compound, case, functional, remark, negative base-10 logarithm of the acid dissociation constant at 25 °C, Δ_rG⦵(25 °C) [kJ/mol]
aqueous acid–base equilibrium [Ru(C6H5O7)(H2O)3] ⇌ H⁺ + [Ru(C6H5O7)(OH)(H2O)2]⁻, "ligand, in any protonation state: citrate", ωB97M-V/SMD//B3LYP-D4 with no outer waters and a literature proton hydration energy, this method missed its lab check; the method's mean absolute error on like measurements is 4.1 log units, 3.7, 21.2